{"formula": "Ta2W3", "case": "slab cut parallel to the (001) plane, film thickness ~8 Å, {100}-oriented with respect to the parent cubic axes, Mo in place of the outermost W", "xc": "DFT-r2SCAN", "D(E) averaged from about 0.2 eV below to about 0.2 eV above E_F [states/eV per atom]": 1.429}
{"formula": "InMgNSc2", "sg": "P4/mmm", "case": "O(N) defect, 1-in-8 replacement", "xc": "DFT-r2SCAN", "ΔE_sub [eV]": -2.3}
{"formula": "AlCdCuS3", "sg": "Cm", "case": "neutral V(Al) defect, supercell size: 36 atoms", "xc": "DFT-r2SCAN", "mean outward NN displacement Δr around the defect [angstrom]": -0.014, "maximum host-atom displacement Δr_max [angstrom]": 0.167}
{"formula": "PbSiGe2", "sg": "Amm2", "xc": "DFT-PBEsol", "atomic volume [Å^3/atom]": 26}
{"formula": "C2NbV2", "sg": "R-3m", "case": "(11-20)-oriented surface, film 10.5 angstroms in thickness", "xc": "vdW-DF2", "D(E) averaged from about 0.2 eV below to about 0.2 eV above E_F [states/eV per atom]": 0.647}
{"formula": "AsFLaRh", "sg": "P4/nmm", "case": "(101)-oriented surface, film 3.6 angstroms in thickness", "xc": "PBEsol+DMFT", "largest local d moment surviving at long times in the paramagnet [μB]": 0.000, "max. d-shell μ_inst [μB]": 1.182}
{"formula": "ordered CdS0.4Se0.6", "sg": "I-4m2", "case": "(100)-oriented surface, film 4.2 angstroms in thickness", "xc": "DFT-HSE06", "γ_surf [J m-2]": 0.3}
{"formula": "CdLaMg", "sg": "Cmcm", "xc": "DFT (LDA)", "remark": "doubtful: it includes the strain energy of another functional's geometry", "heat of formation [eV/atom]": -0.2}
{"formula": "Ag2Cu3Pd4", "sg": "C2/m", "case": "neutral H(i) defect, supercell size: 36 atoms", "xc": "DFT-PBEsol", "D(E) averaged from about 0.4 eV below to about 0.4 eV above E_F [states/eV per atom]": 0.511}
{"formula": "Co5TaTi4", "sg": "P4/mmm", "xc": "PET-OMat-S (machine-learned potential)", "heat of formation [eV/atom]": -0.3}
{"formula": "HKSn", "sg": "Ama2", "xc": "DFT-HSE06", "theoretical band gap [eV]": 1.0}
{"formula": "Ba2Lu2O5SrTe", "sg": "I4/mmm", "xc": "MACE-MPA-0 (machine-learned potential)", "heat of formation [eV/atom]": -3.1}